First-principles data

When CuNi in No. 221 is calculated with LDA, the magnetic moment is 0.06 μB/atom.